Simulation summary

At the r2SCAN level, Ra2YbSnO6 (Fm-3m, #225) shows a quadrupole coupling size (O) of 4.72 MHz and a highest NQR line (O) of 1.41 MHz.
According to r2SCAN, Sc3AuAl3Ge2 (P-62m, #189) has a mean Bader basin volume (Sc) of 11.8 Å³, a mean Bader basin volume (Au) of 34.4 Å³, a mean Bader basin volume (Al) of 10.2 Å³ and a mean Bader basin volume (Ge) of 30.1 Å³.
At the r2SCAN level, Mg4PdSn3 (P4/mmm, #123) shows a mean Bader basin volume (Mg) of 7.1 Å³, a mean Bader basin volume (Pd) of 30.7 Å³ and a mean Bader basin volume (Sn) of 37.3 Å³.
At the r2SCAN level, YAgGa5 (P4/mmm) shows a reflectance (450 nm) of 68 %, a reflectance (550 nm) of 69 %, a reflectance (633 nm) of 68 % and a reflectance (650 nm) of 68 %.